Calculated properties

non-crystalline Zn2SiO4, reaction Zn-O + HF → Zn-F + H-O of one molecule with one Zn-O bond, arithmetic mean across 3 typical bonds by r2SCAN+rVV10 (remark: this method missed its lab check on reaction energies; a learned potential made the glass; the search is unsure in glasses with a metal; many such bonds gave no path; at some sites the attacked bond doesn't fully break) => reaction energy relative to the gas-phase molecule and the pristine glass (negative = exothermic) 0.40 eV
amorphous In-Ga-Zn-O (In:Ga:Zn = 1:4:1), O atom (bonded to 3 Ga; 3.21 Å from the defect) at an O vacancy (charge 0; the missing O was bonded to 1 In, 2 Ga and 1 Zn; nearest metals Ga at 1.5 Å, Zn at 1.7 Å, Ga at 2.3 Å, In at 2.3 Å and Ga at 3.5 Å) by r2SCAN meta-GGA (remark: such values missed their lab check; a learned potential made the glass) => C_Q(¹⁷O) 6.20 MHz, electric field gradient asymmetry parameter 0.15
Mn/NiSi(010) (single adatom, clean surface, Pnma setting with b shortest) by RPBE (remark: the same calculation in r2SCAN+rVV10 missed its lab check on barriers; probably depends on the cell's size; the thin slab distorts; the surface is metastable, as it has a lower form) => second-lowest directional hopping barrier for surface diffusion 1.330 eV
the gas-phase protolysis GaH(CH3)2 + H2 → GaH2(CH3) + CH4 by transition-state theory with Eckart tunneling on CCSD(T)//ωB97X-D3(BJ) (remark: the same calculation in ωB97M-V missed its lab check on rates; its basis overbinds saddles with such heavy atoms, so the barrier is probably too low) => log10(k∞/cm³ molecule⁻¹ s⁻¹) at 100 °C -30.5, log10(k∞/cm³ molecule⁻¹ s⁻¹) at 200 °C -26.7, log10(k∞/cm³ molecule⁻¹ s⁻¹) at 300 °C -24.2, log10(k∞/cm³ molecule⁻¹ s⁻¹) at 400 °C -22.3